Simulation summary

With r2SCAN, we obtain for rubidium molybdenum oxide (RbMoO3) [Pm-3m, No. 221] a least plasma energy over polarisations of 4.95 eV, a ratio of the second-greatest to the greatest of the three principal plasma energies of 1, a share of sunlight that a flat surface absorbs of 40 %, a transmittance of daylight through a film 10 nm thick of 97 %, a plasmonic quality −ε1/ε2 at 633 nm of 1.73 and a reflectance at 633 nm of 59 %.
Calculations on barium aluminum germanide (BaAlGe3) [I4mm, No. 107] (spin-orbit: if heavy) with r2SCAN with the coupling to phonons yield a Sommerfeld coefficient γ in r2SCAN, with any correction for spin-orbit coupling of 5.63 mJ/(mol K²).
Calculations on the NaBa4Ge2ON5 (111) surface [P-1, No. 2] with r2SCAN yield a surface energy of 0.52 J/m².
With r2SCAN+rVV10, we obtain for the (01-12) surface of AuInO2 [R-3m] a surface energy of 0.98 J/m².
With r2SCAN+rVV10, we obtain for InSn3 intermetallic [Pm-3m, No. 221] a plasma frequency along a of 9.94 eV, a plasma frequency along b of 9.94 eV, a plasma frequency along c of 9.94 eV and a highest plasma frequency of any direction of 9.94 eV.
Calculations on ordered PbZr0.5Ti0.5O3 [R3m, No. 160] with r2SCANh yield a net magnetic moment of 0.00 μB per atom.
Calculations on barium tetraborate (BaB4O7) [P2_12_12, No. 18] with HSE06 yield a theoretical least direct gap of 9.13 eV.
With r2SCAN, we obtain for NbMo2Al intermetallic [Ama2, No. 40] a mean ε2 of the transitions between bands from 800 to 2500 nm of 60.5, a mean absorption of a small sphere in water from 700 to 1350 nm of 3.7 μm² per μm³ and a mean absorption of a small sphere in water from 400 to 700 nm of 9.2 μm² per μm³.
With r2SCAN, we obtain for Li2In2AlGe2As [Imm2] a bulk modulus of 55 GPa.
With r2SCAN, we obtain for calcium scandium selenide (CaSc2Se3) [P-3m1, No. 164] a contrast of the reflectance between polarisations at 633 nm of 34 points, a mean ε2 of the transitions between bands from 800 to 2500 nm of 13.1, a mean absorption of a small sphere in water from 700 to 1350 nm of 18.5 μm² per μm³ and a mean absorption of a small sphere in water from 400 to 700 nm of 20.8 μm² per μm³.
With r2SCAN, we obtain for magnesium aluminum titanium oxide (Mg7AlTi16O32) [P-43m, No. 215] a formation energy of -3.11 eV per atom.
Calculations on the (11-20) surface of Co5Ir [P-62m] with r2SCAN yield a surface energy of 2.32 J/m².
Calculations on barium niobium fluoride (BaNbF7) [P2_1/m, No. 11] with r2SCAN+rVV10 yield a formation energy of -3.78 eV per atom.
Calculations on cesium phosphide (Cs3P7) [R3, No. 146] with r2SCAN+rVV10 yield a density of 2.96 g/cm³ and a cohesive energy of 3.20 eV/atom.
Calculations on cesium potassium arsenide (CsK2As) [Fm-3m, No. 225] with HSE06 yield a theoretical least direct gap of 1.73 eV.
With r2SCAN, we obtain for magnesium molybdenum oxide (Mg3MoO6) [R-3, No. 148] a density of 4.07 g/cm³, an energy above competing phases of 61 meV/atom and a cohesive energy of 5.40 eV/atom.
Calculations on MoRe4Si3 [I4/mcm] with PBEsol yield a volume of 13.5 Å³ per atom.
With HSE06, we obtain for Li3Nb3MoRu4Ge4 [R3m, No. 160] a formation energy of -0.51 eV per atom.
With a learned potential, on a structure that the potential relaxed and DFT didn't, we obtain for magnesium hexaboride (MgB6) [P4mm, No. 99] a volume by a learned potential, on a structure that it relaxed and DFT didn't of 10.17 Å³ per atom, a formation energy by a learned potential, on a structure that it relaxed and DFT didn't of -0.048 eV per atom and an energy above rivals by a learned potential, on a structure that it relaxed and DFT didn't of 108 meV per atom.
Calculations on the Be4ZnSiC4 (101) surface [P-4m2, No. 115] with r2SCAN yield a surface energy of 0.96 J/m².
With r2SCAN, we obtain for FeCr2Te4 [C2/m] a net magnetic moment of 1.40 μB per atom.
With r2SCAN, we obtain for titanium gallium carbide (Ti5Ga2C3) [R-3m, No. 166] (spin-orbit: if heavy) a phonon-limited resistivity at 300 K along the best direction in r2SCAN, with any correction for spin-orbit coupling of 12.92 μΩ cm, a ratio of the highest to the lowest resistivity by direction in r2SCAN, with any correction for spin-orbit coupling of 9.42, a phonon-limited resistivity at 77 K by Ziman's formula in r2SCAN, with any correction for spin-orbit coupling of 2.14 μΩ cm, a rise of the phonon-limited resistivity with temperature at 300 K in r2SCAN, with any correction for spin-orbit coupling of 0.418 % per K, a Drude lifetime of the electrons at 300 K in r2SCAN, with any correction for spin-orbit coupling of 21.0 fs and a plasma energy in r2SCAN, with any correction for spin-orbit coupling of 3.56 eV.
Calculations on the (10-10) surface of ScMoC2 [P63/mmc] with r2SCAN yield a surface energy of 1.95 J/m².
With r2SCAN+rVV10, we obtain for IrGeAs [Pmn2_1, No. 31] a volume of 16.9 Å³ per atom.
With r2SCAN, we obtain for BaLa2ZnO5 [I4/mcm] a formation energy of -3.07 eV per atom.
With r2SCAN, we obtain for the BaBi3O4SeI (100) surface [C2/m, No. 12] an ionization potential of 5.55 eV.
With r2SCAN, we obtain for the (001) surface plane of Pd6PbSn intermetallic [P4/mmm, No. 123] a surface energy of 1.40 J/m².
Calculations on the Rb4ZnGa12Sb4P6 (321) surface [I-43m, No. 217] with r2SCAN (remark: may be polar) yield a surface energy of 0.64 J/m².
With vdW-DF-cx, we obtain for Y2SnSbTe3 [R3m, No. 160] a net magnetic moment of 0.00 μB per atom.
With r2SCAN, we obtain for Ni3CdZn2Al12 [P4/mmm] a density of 4.14 g/cm³, an energy above competing phases of 39 meV/atom, a cohesive energy of 3.63 eV/atom and a states at Fermi level of 0.27 per eV per atom.
Calculations on Ca7Ge4Cl28 [P-1, No. 2] with r2SCAN+rVV10 yield a density of 2.26 g/cm³, an energy above competing phases of 26 meV/atom and a cohesive energy of 3.76 eV/atom.
With PBEsol, we obtain for calcium aluminum titanium nitride (CaAlTiN3) [Cc, No. 9] a volume of 12.9 Å³ per atom.